Q: What does r²SCAN+rVV10//rev-vdW-DF2 give for an adlayer of CH3O on Ni/Si-terminated NiSi(010) (axes b < a < c) (1.16 nm² cell) (remark: not checked against measurements; the surface itself rearranges; may be far too high, as forms that rebuild the surface were set aside)?
A: The integral formation energy per adsorbate at 10.4 nm⁻² coverage, vs. CH4(g), H2O(g) and H2(g) is 0.37 eV.

Task: estimate the r²SCAN+rVV10//rev-vdW-DF2 result for F-covered Co(0001) surface (atomic F adlayer) (0.85 nm² surface supercell) (remark: not checked against measurements; at best metastable in rev-vdW-DF2; its magnetic state may differ from rev-vdW-DF2's; may be far too high, as forms that rebuild the surface were set aside).
Answer: E_f per adsorbate at 21.2 nm⁻² (average, referenced to F2(g)) -1.90 eV

Q: What does r²SCAN+rVV10//rev-vdW-DF2 give for B-covered Ir(211) surface (atomic B adlayer) (1.09 nm² surface supercell) (remark: at best metastable in rev-vdW-DF2; lies above a mixture of thinner and denser layers in rev-vdW-DF2)?
A: The integral formation energy per adsorbate at 7.3 nm⁻², BH3(g)/H2(g) references is -1.74 eV.

Q: What does optB88-vdW//rev-vdW-DF2 give for an adlayer of Cp on Si-terminated C54-TiSi2(111) (1.36 nm² surface supercell) (remark: not checked against measurements)?
A: The integral formation energy per adsorbate at 1.5 nm⁻², CH4(g)/H2(g) references is 5.40 eV, the integral formation energy per adsorbate at 2.2 nm⁻², CH4(g)/H2(g) references is 5.46 eV, the integral formation energy per adsorbate at 2.9 nm⁻², CH4(g)/H2(g) references is 5.48 eV, the integral formation energy per adsorbate at 3.7 nm⁻², CH4(g)/H2(g) references is 5.56 eV and the integral formation energy per adsorbate at 4.4 nm⁻², CH4(g)/H2(g) references is 5.68 eV.

Task: estimate the r²SCAN+rVV10//rev-vdW-DF2 result for an adlayer of SiCl on the Si termination of Mo3Si(110) (1.35 nm² surface supercell) (remark: not checked against measurements).
Answer: integral formation energy per adsorbate at 0.7 nm⁻² coverage, vs. SiH4(g), HCl(g) and H2(g) -1.52 eV, integral formation energy per adsorbate at 3.0 nm⁻² coverage, vs. SiH4(g), HCl(g) and H2(g) -1.63 eV, integral formation energy per adsorbate at 4.4 nm⁻² coverage, vs. SiH4(g), HCl(g) and H2(g) -1.57 eV, integral formation energy per adsorbate at 5.9 nm⁻² coverage, vs. SiH4(g), HCl(g) and H2(g) -1.50 eV, integral formation energy per adsorbate at 7.4 nm⁻² coverage, vs. SiH4(g), HCl(g) and H2(g) -1.43 eV and integral formation energy per adsorbate at 8.9 nm⁻² coverage, vs. SiH4(g), HCl(g) and H2(g) -1.29 eV

Q: What does rev-vdW-DF2 give for an adlayer of CH3O on Si-terminated tetragonal WSi2(112) (1.24 nm² cell) (remark: not checked against measurements; the surface itself rearranges; at best metastable in rev-vdW-DF2; may be far too high, as forms that rebuild the surface were set aside)?
A: The integral formation energy per adsorbate at 12.9 nm⁻² coverage, vs. CH4(g), H2O(g) and H2(g) is 0.87 eV.

Q: What does RPBE//rev-vdW-DF2 give for carbon adatom layer on the aluminum-terminated Al3Ta(110) surface (1.4 nm² surface supercell) (remark: not checked against measurements; the surface itself rearranges)?
A: The integral formation energy per adsorbate at 9.3 nm⁻², CH4(g)/H2(g) references is 2.47 eV and the integral formation energy per adsorbate at 10.0 nm⁻², CH4(g)/H2(g) references is 2.47 eV.

Task: estimate the r²SCAN+rVV10//rev-vdW-DF2 result for an adlayer of acac on Al/Rh-terminated RhAl(110) (1.77 nm² cell, acac: acetylacetonate) (remark: not checked against measurements; the surface itself rearranges; at best metastable in rev-vdW-DF2).
Answer: integral formation energy per adsorbate at 5.1 nm⁻² coverage, vs. CH4(g), H2O(g) and H2(g) 5.50 eV

Task: estimate the optB88-vdW//rev-vdW-DF2 result for N/ScSi(010) (adatom layer, Sc/Si-terminated surface, c < a < b) (1.16 nm² surface supercell) (remark: not checked against measurements).
Answer: E_f per adsorbate at 0.9 nm⁻² (average, referenced to N2(g)) -1.01 eV

Q: What does optB88-vdW//rev-vdW-DF2 give for adsorbed CN on the Al-terminated (001) surface of θ-CuAl2 (1.46 nm² surface supercell) (remark: not checked against measurements)?
A: The integral formation energy per adsorbate at 0.7 nm⁻² coverage, vs. CH4(g), NH3(g) and H2(g) is 1.91 eV and the integral formation energy per adsorbate at 2.7 nm⁻² coverage, vs. CH4(g), NH3(g) and H2(g) is 2.01 eV.

Task: estimate the rev-vdW-DF2 result for P adatom overlayer on Al/Co-terminated CoAl(110) (0.91 nm² surface supercell) (remark: not checked against measurements).
Answer: integral formation energy per adsorbate at 13.2 nm⁻², PH3(g)/H2(g) references -1.03 eV, integral formation energy per adsorbate at 15.4 nm⁻², PH3(g)/H2(g) references -0.91 eV and integral formation energy per adsorbate at 17.6 nm⁻², PH3(g)/H2(g) references -0.83 eV

Task: estimate the RPBE//rev-vdW-DF2 result for an adlayer of atomic H on Si-terminated IrSi(011) (axes b < a < c) (1.57 nm² surface supercell) (remark: not checked against measurements).
Answer: E_f per adsorbate at 0.6 nm⁻² (average, referenced to H2(g)) -0.23 eV, E_f per adsorbate at 7.6 nm⁻² (average, referenced to H2(g)) -0.37 eV, E_f per adsorbate at 10.2 nm⁻² (average, referenced to H2(g)) -0.39 eV, E_f per adsorbate at 12.7 nm⁻² (average, referenced to H2(g)) -0.33 eV and E_f per adsorbate at 17.8 nm⁻² (average, referenced to H2(g)) -0.19 eV

Task: estimate the RPBE//rev-vdW-DF2 result for Si-covered Ni(111) surface (atomic Si adlayer) (0.85 nm² surface supercell) (remark: not checked against measurements; lies above a mixture of thinner and denser layers in rev-vdW-DF2).
Answer: integral formation energy per adsorbate at 4.7 nm⁻², SiH4(g)/H2(g) references -0.57 eV, integral formation energy per adsorbate at 7.1 nm⁻², SiH4(g)/H2(g) references -0.57 eV and integral formation energy per adsorbate at 9.4 nm⁻², SiH4(g)/H2(g) references -0.61 eV

Task: estimate the r²SCAN+rVV10//rev-vdW-DF2 result for N(CH3)2/Mo(111) (1.2 nm² surface supercell).
Answer: integral formation energy per adsorbate at 0.8 nm⁻² coverage, vs. CH4(g), NH3(g) and H2(g) 0.58 eV, integral formation energy per adsorbate at 1.7 nm⁻² coverage, vs. CH4(g), NH3(g) and H2(g) 0.56 eV, integral formation energy per adsorbate at 2.5 nm⁻² coverage, vs. CH4(g), NH3(g) and H2(g) 0.55 eV, integral formation energy per adsorbate at 3.3 nm⁻² coverage, vs. CH4(g), NH3(g) and H2(g) 0.63 eV, integral formation energy per adsorbate at 4.2 nm⁻² coverage, vs. CH4(g), NH3(g) and H2(g) 0.74 eV and integral formation energy per adsorbate at 5.0 nm⁻² coverage, vs. CH4(g), NH3(g) and H2(g) 0.85 eV

Q: What does optB88-vdW//rev-vdW-DF2 give for NH/Rh(111) (1.01 nm² surface supercell)?
A: The integral formation energy per adsorbate at 1.0 nm⁻², NH3(g)/H2(g) references is -0.24 eV, the integral formation energy per adsorbate at 4.0 nm⁻², NH3(g)/H2(g) references is -0.13 eV, the integral formation energy per adsorbate at 6.0 nm⁻², NH3(g)/H2(g) references is -0.04 eV, the integral formation energy per adsorbate at 7.9 nm⁻², NH3(g)/H2(g) references is 0.09 eV, the integral formation energy per adsorbate at 9.9 nm⁻², NH3(g)/H2(g) references is 0.29 eV and the integral formation energy per adsorbate at 13.9 nm⁻², NH3(g)/H2(g) references is 0.72 eV.

Task: estimate the r²SCAN+rVV10//rev-vdW-DF2 result for the Cp-covered TaSi2(10-12) surface terminated by Si (2.04 nm² surface supercell) (remark: not checked against measurements; a forced packing, past saturation).
Answer: integral formation energy per adsorbate at 5.9 nm⁻², CH4(g)/H2(g) references 7.04 eV

Task: estimate the RPBE//rev-vdW-DF2 result for CHC/Ru(10-15) (1.35 nm² surface supercell).
Answer: integral formation energy per adsorbate at 0.7 nm⁻², CH4(g)/H2(g) references 2.06 eV, integral formation energy per adsorbate at 3.0 nm⁻², CH4(g)/H2(g) references 2.25 eV, integral formation energy per adsorbate at 4.4 nm⁻², CH4(g)/H2(g) references 2.41 eV, integral formation energy per adsorbate at 5.9 nm⁻², CH4(g)/H2(g) references 2.55 eV, integral formation energy per adsorbate at 7.4 nm⁻², CH4(g)/H2(g) references 2.69 eV and integral formation energy per adsorbate at 8.1 nm⁻², CH4(g)/H2(g) references 2.84 eV

Q: What does RPBE//rev-vdW-DF2 give for C adatom overlayer on Al/Ni-terminated NiAl(110) (0.94 nm² surface supercell) (remark: not checked against measurements; the surface itself rearranges)?
A: The integral formation energy per adsorbate at 6.4 nm⁻², CH4(g)/H2(g) references is 3.09 eV and the integral formation energy per adsorbate at 8.5 nm⁻², CH4(g)/H2(g) references is 3.17 eV.

Q: What does r²SCAN+rVV10//rev-vdW-DF2 give for OH adsorbed on Ru/Si-terminated CsCl-type RuSi(110) (0.97 nm² surface supercell) (remark: not checked against measurements; the surface itself rearranges)?
A: The integral formation energy per adsorbate at 14.4 nm⁻², H2O(g)/H2(g) references is -0.42 eV.

Task: estimate the rev-vdW-DF2 result for CN/CoSi(100), Co/Si-terminated surface (1.17 nm² surface supercell) (remark: not checked against measurements).
Answer: integral formation energy per adsorbate at 0.9 nm⁻² coverage, vs. CH4(g), NH3(g) and H2(g) 2.28 eV, integral formation energy per adsorbate at 5.1 nm⁻² coverage, vs. CH4(g), NH3(g) and H2(g) 2.41 eV and integral formation energy per adsorbate at 6.8 nm⁻² coverage, vs. CH4(g), NH3(g) and H2(g) 2.45 eV

Task: estimate the optB88-vdW//rev-vdW-DF2 result for an adlayer of Cp on N-terminated ε-TaN(10-11) (1.12 nm² surface supercell) (remark: not checked against measurements; a forced packing, past saturation).
Answer: integral formation energy per adsorbate at 4.5 nm⁻², CH4(g)/H2(g) references 4.99 eV

Q: What does optB88-vdW//rev-vdW-DF2 give for an adlayer of atomic Si on Si-terminated NiSi2(111) (1.15 nm² cell) (remark: not checked against measurements)?
A: The integral formation energy per adsorbate at 0.9 nm⁻², SiH4(g)/H2(g) references is -0.09 eV, the integral formation energy per adsorbate at 2.6 nm⁻², SiH4(g)/H2(g) references is -0.04 eV, the integral formation energy per adsorbate at 7.8 nm⁻², SiH4(g)/H2(g) references is 0.02 eV and the integral formation energy per adsorbate at 15.6 nm⁻², SiH4(g)/H2(g) references is 0.03 eV.

Q: What does optB88-vdW//rev-vdW-DF2 give for an adlayer of CH3C on Mo/N-terminated β-Mo2N(001) (1.08 nm² cell) (remark: not checked against measurements; a forced packing, past saturation)?
A: The integral formation energy per adsorbate at 10.2 nm⁻², CH4(g)/H2(g) references is 2.27 eV.

Task: estimate the r²SCAN+rVV10//rev-vdW-DF2 result for an adlayer of MoCp on Si-terminated tetragonal MoSi2(112) (1.24 nm² surface supercell) (remark: not checked against measurements).
Answer: adsorbate formation energy averaged over the layer, 0.8 nm⁻², with chemical potentials set by Mo(s), CH4(g) and H2(g) 3.82 eV, adsorbate formation energy averaged over the layer, 1.6 nm⁻², with chemical potentials set by Mo(s), CH4(g) and H2(g) 3.84 eV, adsorbate formation energy averaged over the layer, 2.4 nm⁻², with chemical potentials set by Mo(s), CH4(g) and H2(g) 3.95 eV, adsorbate formation energy averaged over the layer, 3.2 nm⁻², with chemical potentials set by Mo(s), CH4(g) and H2(g) 4.00 eV and adsorbate formation energy averaged over the layer, 4.0 nm⁻², with chemical potentials set by Mo(s), CH4(g) and H2(g) 4.67 eV

Task: estimate the optB88-vdW//rev-vdW-DF2 result for an adlayer of OH on the Si termination of CoSi2(111) (1.12 nm² surface supercell) (remark: not checked against measurements; the surface itself rearranges; lies above a mixture of thinner and denser layers in rev-vdW-DF2).
Answer: integral formation energy per adsorbate at 11.7 nm⁻², H2O(g)/H2(g) references -1.12 eV

Task: estimate the r²SCAN+rVV10//rev-vdW-DF2 result for an adlayer of CH on Si-terminated NbSi2(10-12) (1.53 nm² cell) (remark: not checked against measurements; the surface itself rearranges).
Answer: integral formation energy per adsorbate at 7.8 nm⁻², CH4(g)/H2(g) references 1.32 eV, integral formation energy per adsorbate at 9.8 nm⁻², CH4(g)/H2(g) references 1.40 eV and integral formation energy per adsorbate at 10.4 nm⁻², CH4(g)/H2(g) references 1.43 eV

Q: What does rev-vdW-DF2 give for an adlayer of CH3O on Si-terminated Mo5Si3(110) (1.01 nm² cell) (remark: not checked against measurements; the surface itself rearranges; at best metastable in rev-vdW-DF2; may be far too high, as forms that rebuild the surface were set aside)?
A: The integral formation energy per adsorbate at 13.9 nm⁻² coverage, vs. CH4(g), H2O(g) and H2(g) is 1.24 eV.

Q: What does optB88-vdW//rev-vdW-DF2 give for an adlayer of atomic I on Al/Ir-terminated IrAl(110) (1.02 nm² cell) (remark: not checked against measurements)?
A: The E_f per adsorbate at 6.8 nm⁻² (average, referenced to I2(g)) is -1.44 eV, the E_f per adsorbate at 7.8 nm⁻² (average, referenced to I2(g)) is -1.28 eV and the E_f per adsorbate at 8.8 nm⁻² (average, referenced to I2(g)) is -1.01 eV.

Q: What does r²SCAN+rVV10//rev-vdW-DF2 give for NH(ads) on δ-Ni2Si(100), Ni termination, axes chosen so that b < a < c (1.05 nm² surface supercell) (remark: not checked against measurements; the surface itself rearranges; lies above a mixture of thinner and denser layers in rev-vdW-DF2)?
A: The integral formation energy per adsorbate at 9.6 nm⁻², NH3(g)/H2(g) references is 0.33 eV.

Task: estimate the optB88-vdW//rev-vdW-DF2 result for an adlayer of MeCp on Hf/N-terminated HfN(100) (1.03 nm² surface supercell) (remark: not checked against measurements; a forced packing, past saturation; the program warned about an electronic state).
Answer: integral formation energy per adsorbate at 4.9 nm⁻², CH4(g)/H2(g) references 5.55 eV

Q: What does rev-vdW-DF2 give for the SiCl/ZrSi2(021) adlayer (Si-terminated substrate, axes c < a < b) (0.92 nm² surface supercell) (remark: not checked against measurements)?
A: The integral formation energy per adsorbate at 1.1 nm⁻² coverage, vs. SiH4(g), HCl(g) and H2(g) is -1.72 eV, the integral formation energy per adsorbate at 2.2 nm⁻² coverage, vs. SiH4(g), HCl(g) and H2(g) is -1.55 eV, the integral formation energy per adsorbate at 3.3 nm⁻² coverage, vs. SiH4(g), HCl(g) and H2(g) is -1.53 eV, the integral formation energy per adsorbate at 5.5 nm⁻² coverage, vs. SiH4(g), HCl(g) and H2(g) is -1.35 eV, the integral formation energy per adsorbate at 6.6 nm⁻² coverage, vs. SiH4(g), HCl(g) and H2(g) is -1.29 eV and the integral formation energy per adsorbate at 7.6 nm⁻² coverage, vs. SiH4(g), HCl(g) and H2(g) is -1.25 eV.

Task: estimate the rev-vdW-DF2 result for an adlayer of MeCp on Al/Sc-terminated Al3Sc(111) (2.03 nm² surface supercell) (remark: not checked against measurements; the surface itself rearranges).
Answer: integral formation energy per adsorbate at 2.5 nm⁻², CH4(g)/H2(g) references 5.10 eV, integral formation energy per adsorbate at 3.0 nm⁻², CH4(g)/H2(g) references 5.24 eV, integral formation energy per adsorbate at 3.4 nm⁻², CH4(g)/H2(g) references 5.44 eV and integral formation energy per adsorbate at 3.9 nm⁻², CH4(g)/H2(g) references 5.80 eV